Computed values

bare monoclinic ZrO2(001), surface Zr atom (bonded to 5 O, and to O of the adsorbate; 1.2 Å below the adsorbate-free surface's top heavy atom; one of 2 alike) beside reacted MoO2Cl2 (split into ClMoO2 (on O and Zr) and Cl (on Zr)), coverage 0.93 per nm² | HSE06 ΔSCF on r²SCAN+rVV10 geometries (remark: its lab check passed, but had no case like this; the surface is metastable, as it has a lower form; other products may be lower; less sure for a transition metal in a compound) | Zr 3d5/2 core-level shift with respect to the substrate line: 0.03 eV
Ru2Al3 (space group I4/mmm, No. 139), rhodium atom occupying an aluminum lattice site (RhAl), lowest-energy inequivalent site, rich limits bounded by the elemental phases or spontaneous vacancy formation, competing compounds not considered | optB86b-vdW on r²SCAN geometries (remark: not checked against measurements) | Rh impurity formation energy in the Ru-rich limit, referenced to bulk Rh: 0.60 eV | Rh impurity formation energy in the Al-rich limit, referenced to bulk Rh: 1.72 eV
GaN (space group P63mc, No. 186), hydrogen interstitial at an a-type edge dislocation threading along [0001], Burgers vector 1/3⟨11-20⟩, line along [0001], glide plane (1-100), core structure: 8 ring, one defect per 10.4 Å of line | HSE06 on r²SCAN geometries (remark: the same calculation in r2SCAN missed its lab check in Si; the clean core has a lower form, which was corrected for; the core shifts or is rebuilt, so it depends on the defects' spacing) | dislocation binding energy of the defect with charge +1, positive if attractive: 2.60 eV | dislocation binding energy of the defect with charge -1, positive if attractive: 4.02 eV
HfZrO4 (space group Pc, No. 7), silicon–silicon defect pair (SiHf–SiHf), polar orthorhombic phase, Hf and Zr in alternate (001) planes, charge +1, spin 1/2, about C1 symmetry, nucleus: Zr with 7 O at 2.05 to 2.66 Å, 2.66 Å from the atom with the most spin | HSE06 (remark: a lower, rearranged state exists; the isotropic part is numerically unsure by about 3 MHz; the isotropic part lacks core polarization) | isotropic ⁹¹Zr HFCC: 2.79 MHz
amorphous In-Zn oxide (In:Zn = 2:1), In atom (bonded to 6 O at 2.09 to 2.55 Å), defect-free, quenched sample 6 | r²SCAN with semicore states (remark: such values missed their lab check, which had only other elements; a learned potential made the glass; the sign means little, as η is near 1) | ¹¹⁵In quadrupolar coupling constant C_Q: -264 MHz
alpha-Al2O3 (space group R-3c, No. 167), hafnium atom occupying an aluminum lattice site (HfAl), net charge -1 per defect, number density 1 x 10^20/cm^3, scattering by free charge carriers excluded | HSE06 (partly with r²SCAN force constants) + T-matrix and Boltzmann transport (remark: the same calculation in r2SCAN missed its lab check on dopants that give free carriers; the defect's scattering is probably a little low) | average rate of phonon scattering by defects at 2 THz from bond-stiffness changes alone: 1.7 ns⁻¹ | average rate of phonon scattering by defects at 3 THz from bond-stiffness changes alone: 10 ns⁻¹ | average rate of phonon scattering by defects at 4 THz from bond-stiffness changes alone: 40 ns⁻¹ | average rate of phonon scattering by defects at 6 THz from bond-stiffness changes alone: 250 ns⁻¹ | average rate of phonon scattering by defects at 8 THz from bond-stiffness changes alone: 170 ns⁻¹ | average rate of phonon scattering by defects at 12 THz from bond-stiffness changes alone: 200 ns⁻¹
TiN (space group Fm-3m, No. 225), ordered alloy with V substituting for 1 of 8 Ti atoms, neutral Ti7VN8 cell of symmetry Fm-3m, in tension along [100], other stresses relaxed | GGA-PBEsol (remark: not checked against measurements; may be of another magnetic state; earlier instabilities weren't tested; the pure host has one before its peak; too small to tell from the k-mesh's error) | relative change in ideal tensile strength (ITS) compared with the undoped material: -0.2 %
hexagonal La2O3, tin atom occupying a lanthanum lattice site (SnLa), overall spin moment 1 μB when the defect charge is 0, 0 μB when it is -1 | DD-r²SCAN (remark: one charge is never the lowest (negative U); the host also self-traps holes; such values missed their lab check) | classical (Franck-Condon) emission energy for radiative hole capture at charge -1: 1.93 eV | vertical excitation energy from the VBM to the defect level, initial charge state 0: 4.56 eV
zinc blende GaN doped with 25% Cr on the cation sites, no applied stress, one SQS realization with cell contents Ga36Cr12N48 | GGA-PBEsol (remark: not checked against measurements) | lattice parameter a: 4.488 angstrom
InAl3P4 (space group P-43m, No. 215), manganese atom occupying an aluminum lattice site (MnAl), ordered alloy | HSE06 (remark: this method missed its lab check) | most positive stable charge: 1 e | lowest stable charge state: -1 e
beta-Si3N4 (space group P63/m, No. 176), carbon–vacancy defect pair (CN–VN), on N bonded to 3 Si at 1.73 Å on average and N bonded to 3 Si at 1.74 Å on average, magnetization 1 μB per cell at charge +1 and 0 μB per cell at charge 0, not the lowest-energy form at charge +1 | DD-r²SCAN (remark: one charge is never the lowest (negative U)) | ΔQ (+1/0): 4.12 amu^½ Å | ΔR_max between charge states +1 and 0: 0.63 angstrom
In-Ga-Zn oxide (amorphous, 3:1:1 metal atomic ratio), O atom (bonded to 4 In; 3.52 Å from the defect) at interstitial H (charge -1; as a hydroxyl; nearest metals Ga at 2.6 Å, Ga at 2.7 Å, In at 2.7 Å, In at 2.8 Å and In at 3.2 Å) | r²SCAN (remark: not checked against measurements; a learned potential made the glass; metals trap two of the electrons, and in HSE06 such forms are almost never as stable as charge +1; without the cell's charged background, about 0.2 eV higher per unit of positive charge; with the core hole its sign may differ) | initial-state O 1s core-level binding energy shift relative to the O average in the defect-free film: -0.27 eV | O 1s binding energy shift without final-state effects, relative to the same atom in the absence of the defect: -0.67 eV
the aqueous cleavage of the Si-O bond of SiF-O at a corner of the prism Si6O9, on the edge between its two triangles, whose other corners bear H (a cluster model of SiO2) by H3PO4, 3 further explicit waters, etchant at 1 mol/L, associative path | PBE0-D3(BJ)/SMD//B3LYP-D4 (remark: this method missed its lab check; the vibrations don't confirm a saddle) | overall free-energy barrier ΔG‡ (25 °C, largest climb from the reactants or any earlier minimum): 67.7 kJ/mol | log10 of the Eyring rate constant per bond (s⁻¹) at 25 °C and 1 M etchant: 0.9
one additional F atom incorporated in an amorphous TiN matrix, average over simulation cells, lowest-energy site half occupied, in equilibrium with F2 treated as an ideal gas | PBEsol on rescaled r²SCAN geometries (remark: not checked against measurements; the glass itself settled at a site, which makes this unsure; a most stable site has a host atom moved to another place, and a lower one may have been missed; a cell of the glass isn't fully settled; a learned potential made the glass) | log₁₀[p_gas(25 °C)/bar]: -148.0 | log₁₀[p_gas(100 °C)/bar]: -116.6 | log₁₀[p_gas(400 °C)/bar]: -61.1
gas-phase silylation Cu(iPr-amd) + SiHCl3 → Cu(SiCl3) + HiPr-amd, HiPr-amd: N,N'-diisopropylacetamidine, iPr-amd: N,N'-diisopropylacetamidinate | r²SCAN-D4//ωB97X-D3(BJ) (remark: not checked against measurements; the saddle lies below the separated products) | ΔH‡ (298 K, singlet path, vs. separated reactants): -71.3 kJ/mol
Mo3Si (space group Pm-3n, No. 223), free-standing [110] NW (diameter 0.87 nm), periodic Mo21Si7 cell of 28 atoms, current parallel to the wire, at 300 K | PBEsol + non-self-consistent spin-orbit coupling on rescaled r²SCAN geometries (remark: not checked against measurements) | ballistic conductance G_b: 2.77 G₀ | specific ballistic conductance G_b/A: 0.368 ×10¹⁵ S/m² | ballistic conductance per unit area normalised by its bulk value: 0.482 | conductivity ratio σ/σ_bulk assuming equal, constant relaxation times: 0.220
reaction Rh(EtCp)(chd)* → Rh(EtCp)* + chd* on Rh(111) precovered with 7.6 O per nm², 1.57 nm² cell, chd: 1,3-cyclohexadiene | harmonic transition-state theory on r²SCAN+rVV10//rev-vdW-DF2 (remark: the same calculation in rev-vdW-DF2 missed its lab check on clean surfaces' barriers; the layer has a lower arrangement that the search missed; counts from the reactant's rearranged layer; the top may be too high, as its layer is in a higher form than the reactant's; the search may have missed a lower arrangement of the layer; any barrier to entering the layer is left out; DFT didn't follow the whole path; the slab's lower magnetic state isn't used; may be too fast, as any rise to the separated fragments isn't counted) | decadic logarithm of the reactive sticking coefficient at 300 °C in the absence of blocking by the layer: -0.4
loss of one H atom from adsorbed CHC(C)OH to the Ir(100) surface, leaving CHC(C)O* and H* | harmonic transition-state theory on rev-vdW-DF2 (remark: this method missed its lab check on barriers) | base-10 logarithm of the forward reaction rate constant in s⁻¹ at 200 °C: 0.9 | base-10 logarithm of the forward reaction rate constant in s⁻¹ at 300 °C: 3.0 | base-10 logarithm of the forward reaction rate constant in s⁻¹ at 400 °C: 4.5 | lg(k_rev/s⁻¹) at 300 °C, site-normalised, unit coverages: 0.9
silanol-terminated SiO2(101) in the α-cristobalite structure, α_OH = 4.9 OH/nm² (single silanols only), reaction O-Ni(C5H5)* + H2O → O-Ni(OH)* + CpH (co-reactant's ligand exchange; following O-H* + NiCp2 → O-Ni(C5H5)* + CpH; the grafted Ni is bonded to one O of the surface), lateral cell area of 1.63 nm² | ωB97M-V//r²SCAN+rVV10 (remark: not checked against measurements) | adsorption energy before reaction, E(adsorbed) − E(separated): -0.84 eV | E_rxn (separated products vs. separated reactants): 0.59 eV | ΔE_rxn from the separated reactants to the adsorbed products, prior to desorption: 0.10 eV | desorption energy of the gaseous product: 0.49 eV
transition structure for RuH(CH2CHCH2)2(OH) formation from Ru(CH2CHCH2)2 and H2O by gas-phase oxidative addition, on the singlet surface | ωB97X-D3(BJ) | absolute value of the imaginary frequency: 977 cm-1 | q_Hirshfeld (first reactant fragment): 0.19 e
SiH2I2* → SiH2I* + I* on Si-terminated IrSi(011) (b < a < c) with 8.9 Cl nm⁻² preadsorbed, lateral cell area: 1.57 nm² | harmonic transition-state theory on r²SCAN+rVV10//rev-vdW-DF2 (remark: the same calculation in rev-vdW-DF2 missed its lab check on clean surfaces' barriers; DFT didn't follow the whole path) | lg(k_rev/s⁻¹) at 300 °C, site-normalised, unit coverages: -5.2
In-Ga-Zn oxide (amorphous, 2:3:1 metal atomic ratio), O atom (bonded to 1 In, 1 Ga and 1 Zn; 3.18 Å from the defect) at interstitial H (charge -1; as H on metal; nearest metals Ga at 1.7 Å, Zn at 1.7 Å, Ga at 2.5 Å, In at 3.5 Å and In at 3.6 Å) | r²SCAN (remark: such values missed their lab check; a learned potential made the glass; usually not the lowest form at this charge; includes a lasting rearrangement of the glass) | ¹⁷O quadrupole coupling C_Q (eQV_zz/h): 5.23 MHz | η (EFG): 0.73
the reaction Si2H6* → 2 SiH3* on Si-terminated MnP-type RhSi(011) (axes b < a < c) precovered with 12.6 Si per nm², 1.58 nm² cell | optB88-vdW//rev-vdW-DF2 (remark: the same calculation in rev-vdW-DF2 missed its lab check on clean surfaces' barriers; the search may have missed a lower arrangement of the layer) | forward activation barrier from the adsorbed reactant: 0.90 eV | reverse activation barrier from the separately adsorbed products: 1.86 eV | transition-state energy relative to the gas-phase reactant: 0.38 eV
clean Ge(100) surface with the p(2×2) buckled-dimer reconstruction, recoil ejection of Ge from the surface, cell 1.28 nm², 0 K, top Ge atom (the highest in the slab, 3 Ge-Ge bonds to the surface) recoiling with 11.08 eV at 50° from the outward normal, azimuth random and open, single trajectory | r²SCAN molecular dynamics | net upward shift of the germanium atom 158.71 fs into the trajectory: 3.52 angstrom | net upward shift of the germanium atom 201.64 fs into the trajectory: 4.02 angstrom
a-Ga-Zn-O (cation ratio Ga:Zn = 2:1), O atom (bonded to 3 Ga; 3.63 Å from the defect) at interstitial H (charge +1; as a hydroxyl; nearest metals Ga at 2.4 Å, Ga at 2.5 Å, Zn at 2.5 Å, Ga at 2.6 Å and Ga at 3.4 Å) | r²SCAN (remark: not checked against measurements; a learned potential made the glass; includes a lasting rearrangement of the glass; without the cell's charged background, about 0.2 eV higher per unit of positive charge; with the core hole its sign may differ) | initial-state O 1s core-level binding energy shift relative to the O average in the defect-free film: 0.54 eV | O 1s binding energy shift without final-state effects, relative to the same atom in the absence of the defect: 0.00 eV
a shorted capacitor of tetragonal (P4mm) PbTiO3 (001) between Rh(001) electrodes, 16 cation planes thick, ending in TiO2 below and PbO above, fcc Rh strained to fit the film, abrupt single-domain model, polarized away from the top interface | r²SCAN+rVV10 (remark: not checked against measurements; carriers spilled into the film in r2SCAN+rVV10, so barriers and fields reflect a pinned band edge, not the interface) | mid-film out-of-plane polarization as a fraction of the bulk value: 71 %
tetragonal SrTiO3, aluminum–fluorine defect pair (AlTi–FO), charge +1, spin 1/2, on the O site with 4 Sr and 2 Ti at a mean 2.49 Å, about C1 symmetry, nucleus: Sr with 11 O at 2.68 to 2.82 Å and 1 F at 2.94 Å, 2.72 Å from the atom with the most spin | PBEsol on HSE06 geometries (remark: some of the distortion may be the host's own; the isotropic part lacks core polarization) | ⁸⁷Sr Fermi contact constant a: 3.07 MHz | axial part (A∥ − A_iso)/2 of the ⁸⁷Sr hyperfine interaction: 0.16 MHz
rock-salt MgO, fluorine–scandium defect pair (FO–ScMg), charge 0, spin 1, about Cs symmetry, nucleus: O with 5 Mg at 2.05 to 2.11 Å and 1 Sc at 2.26 Å, 2.26 Å from the atom with the most spin | PBEsol on HSE06 geometries (remark: the ground state is unsure; not a gapped ground state in this method) | ¹⁷O isotropic hyperfine coupling constant: -11.9 MHz | anisotropic ¹⁷O hyperfine coupling constant b (A∥ = a + 2b): -0.52 MHz | eQV_zz/h at the ¹⁷O nucleus: -0.18 MHz | Voronoi spin population of the atom: 0.031 electrons
interstitial H near the interface of amorphous Al2O3 on bixbyite In2O3(001), 2.1 Å into the bixbyite In2O3 from interface 1, bonded to 1 O at charge +1, bonded to 1 In at charge -1 | HSE06 (remark: one site in one model; its depth differs with its charge) | M_tot (spin) for charge state +1: 0.00 μB | shortest bond length of the H atom, to O, charge state +1: 0.976 angstrom | IAO charge of the H atom, charge state +1: 0.36 e
AlSb (space group F-43m, No. 216), shear plane (111), shear direction [1-10], remaining stresses zero | GGA-PBEsol | shear stress (true) at 21% applied shear strain: 3.72 GPa | shear stress (true) at 24.5% applied shear strain: 3.79 GPa | shear stress (true) at 28% applied shear strain: 3.74 GPa | shear stress (true) at 31.5% applied shear strain: 3.49 GPa
restructured form of amorphous InGaZnO4 with OH, subsequently with OH swapped for Br at 6.9/nm², recoil ejection of ZnBr from the surface, kick along the outward normal to the group ZnBr as a whole with ligands that it shared with its neighbours, which has 2 Zn-O, 1 Zn-Br, 1 Br-In and 1 Br-Zn bonds to the surface and whose Zn lies 1.66 Å below the highest atom, 1.16 nm² cell at 0 K, one trajectory after a recoil of 4.775 eV, the departing fragment being the kicked atoms with any ligands that hung on them, less any that have broken away | r²SCAN molecular dynamics (remark: may be off, as the trajectory didn't conserve energy well; a learned potential made the glass) | spin moment integrated in the departing fragment's atomic spheres at 584.03 fs: 0.00 μB | spin moment integrated in the departing fragment's atomic spheres at 638.02 fs: 0.00 μB
a parallel bilayer of GaSe in AbbA BccB stacking, under a vertical pressure of 2 GPa, sites lettered from the bottom, anions in capitals | rev-vdW-DF2 with spin-orbit coupling (remark: not checked against measurements) | ⟨φ⟩_top − ⟨φ⟩_bottom (layer averages of the electrostatic potential at the atoms): -42.1 mV